Calculated properties

Calculations on Y at the Σ11 (113)[1-10] symmetric tilt grain boundary in fcc Cu (substituting on the most compressed Cu site, one solute atom per 0.85 nm²) with DFT (r2SCAN) (remark: this method missed its lab check) yield a segregation energy relative to a substitutional site in bulk Cu (negative = favorable segregation) of 0.00 eV.